DFT results

Q: What does rev-vdW-DF2 give for a sheet of Cr2Se2Te?
A: The max. atomic spin moment ms is 2.993 Bohr magnetons.

Task: estimate the PBE+D3(BJ) result for a free-standing 2D crystal of VAsBr.
Answer: max. atomic spin moment ms 0.769 Bohr magnetons